At the r²SCAN+rVV10 level, Pca2₁ Hf0.5Zr0.5O2 with Sc on 12.5% and Nb on 12.5% of the cation sites (unstressed, one Hf12Zr12Sc4Nb4O64 SQS, uniform polarization inversion, polar → tetragonal → reversed polar) shows a volume per cation site (at the transition state) of 33.27 Å³ and a calculated band gap (at the transition state) of 3.67 eV.

According to PBEsol, the FCC Rh symmetric tilt grain boundary (Σ33, rotation axis [1-10], GB plane (441)) (remark: not checked against measurements; a lower structure may exist; the cut leaves faces that lie above the crystal's plain ones; may depend on the cell's size) has a work of separation of 4.56 J/m².

According to PBEsol ΔSCF on r²SCAN+rVV10 geometries, a C atom (bonded to 3 H and Si; one of 3 alike) of intact adsorbed SiHMe3 on clean amorphous InGaZnO4 (coverage 0.86 × 10¹⁴ cm⁻²) (remark: its lab check passed, but had no case like this; one small patch, and a learned potential made the glass; at best metastable, as a reacted form is lower) has a core-level C 1s binding energy (from the vacuum level of the adsorbate-free surface, calibrated to one measured line) of 290.03 eV.

According to r²SCAN on HSE06 geometries, the O self-interstitial adjacent to the O self-interstitial in monoclinic HfO2 (charge +1, spin 1/2, about C1 symmetry, nucleus: O with 3 Hf at 2.05 to 2.11 Å and 1 O at 2.25 Å, 2.25 Å from the atom with the most spin) (remark: in a test radical the isotropic part was over 25% off the all-electron value) has an isotropic ¹⁷O hyperfine coupling a of -29.5 MHz and an axial ¹⁷O hyperfine coupling b (A∥ = a + 2b) of -21.1 MHz.

According to ωB97M-V without VV10//ωB97X-D3(BJ), gaseous MgCl(OtBu) (name: (tert-butoxo)chloromagnesium) has a dipole moment of 1.81 D.

At the scalar-relativistic MP2 level, the Ti–In pair (neutral atoms, isolated) (lowest-energy state found, with respect to the isolated atoms) (remark: not checked against measurements) shows an interaction energy (0.7 Å apart) of 587.1 eV, an interaction energy (0.8 Å apart) of 354.9 eV, an interaction energy (0.9 Å apart) of 225.8 eV, an interaction energy (1 Å apart) of 148.9 eV, an interaction energy (1.1 Å apart) of 99.76 eV and an interaction energy (1.2 Å apart) of 67.22 eV.

At the ωB97M-V//ωB97X-D3(BJ) level, the homogeneous gas reaction of MoO3 with CO yielding MoO2 and CO2 by transfer of an oxygen atom shows a Eckart tunneling factor at the highest transition state (100 °C, singlet path) of 1, a Eckart tunneling factor at the highest transition state (200 °C, singlet path) of 1, a Eckart tunneling factor at the highest transition state (300 °C, singlet path) of 1 and a Eckart tunneling factor at the highest transition state (400 °C, singlet path) of 1.

According to HSE06 (partly with r²SCAN force constants) + T-matrix and Boltzmann transport, Ni substituting for In in bixbyite In2O3 (S6 site of the In sublattice, net charge +1, 1x10^20 defects per cm^3, ignoring scattering by free electrons and holes) (remark: the same calculation in r2SCAN missed its lab check on dopants that give free carriers; the defect's scattering is probably a little low; the change in the bonds probably reaches beyond the atoms calculated) has a mean phonon-defect scattering rate from the force-constant change alone (0.5 THz) of 0.017 ns⁻¹, a mean phonon-defect scattering rate from the force-constant change alone (1 THz) of 0.23 ns⁻¹, a mean phonon-defect scattering rate from the force-constant change alone (1.5 THz) of 1.0 ns⁻¹, a mean phonon-defect scattering rate from the force-constant change alone (2 THz) of 3.2 ns⁻¹, a mean phonon-defect scattering rate from the force-constant change alone (3 THz) of 25 ns⁻¹ and a mean phonon-defect scattering rate from the force-constant change alone (4 THz) of 47 ns⁻¹.

According to ωB97M-V//r²SCAN+rVV10, TiCl4 adsorption on the bare tetragonal-phase SrTiO3(001) slab, SrO termination (non-dissociative adsorption, θ = 0.83 nm⁻²) (remark: not checked against measurements; the real surface's reconstruction is left out; a bond of the surface opens) has an adsorption energy (negative if bound) of -4.75 eV.

At the r²SCAN+rVV10 level, the reaction N-H* + ZrCp(NMe2)3 → N-Zr(C5H5)(NMe2)2* + HNMe2 (ZrCp(NMe2)3 = (cyclopentadienyl)tris(dimethylamido)zirconium) on a-Si3N4 surface bearing 4.3 NH2 groups and 4.3 NH groups per nm² (1.16 nm² of surface per supercell) (remark: this method missed its lab check on barriers; its edge-sharing tetrahedra may be unusually reactive; one patch of a glass that a learned potential made; the slab has a lower form) shows an activation barrier (from the adsorbed state) of 0.50 eV and a transition-state energy (relative to the separated reactants) of -0.60 eV.

At the RPBE//rev-vdW-DF2 level, H atom transfer from adsorbed CHNH2 to the Si-terminated TaSi2(10-12) surface, leaving CNH2* (remark: the surface itself rearranges) shows an activation barrier from the adsorbed reactant of 0.95 eV.

According to RPBE//rev-vdW-DF2, CH3C(CH2)C(CH2)CH2* on mixed Ru/Si-terminated RuSi(110) (CsCl structure) (remark: the same calculation in rev-vdW-DF2 missed its lab check) has a formation energy (against CH4(g) and H2(g)) of 7.44 eV.

According to r²SCAN+rVV10, the reaction O-H* + Ru(acac)2(CO)2 → O-Ru(acac)(CO)2* + Hacac (Ru(acac)2(CO)2 = bis(acetylacetonato)dicarbonylruthenium) on amorphous MoO3 with an OH density of 4.1 nm⁻², as a model of native Mo oxide (1.46 nm² of surface per supercell) (remark: not checked against measurements; one patch of a glass that a learned potential made) has a reaction energy (from the separated reactants to the separated products) of -0.58 eV.

According to r²SCAN on PBEsol geometries, vacancies created by randomly removing Co atoms in CoSi (space group P213, No. 198) (Co-site fraction 24%, overall site fraction 12.0/100) has a density of states at the Fermi level of 0.34 states/(eV atom).

At the RPBE//rev-vdW-DF2 level, SiBrCH3(a) → CH3(a) + SiBr(a) at the Si-terminated Mo3Si(110) surface shows an activation barrier from the adsorbed reactant of 1.32 eV.

At the r²SCAN+rVV10 level, a 5-atom ruthenium cluster supported on monolayer PtSe2 in the 1T phase (remark: this method missed its lab check; reactions weren't searched for, so a lower one may exist) shows an energy of a form that breaks surface bonds, relative to the lowest intact form of -3.74 eV.